CH₂CC(C)CHCHC on the Ni/Si-terminated (111) surface of NiSi; rev-vdW-DF2 (remark: this method missed its lab check); formation energy (against CH4(g) and H2(g)): 8.91 eV
polar o-phase of Hf₀.₂₅Zr₀.₇₅O₂ (Pca2₁), 0 GPa, one Zr₂₄Hf₈O₆₄ quasirandom supercell, lowest of the unconstrained ferroelectric switching paths found, 32 formula units; HSE06 on r2SCAN+rVV10 geometries (remark: not checked against measurements; its saddle is one of uniform reversal); switching barrier: 49.4 meV per formula unit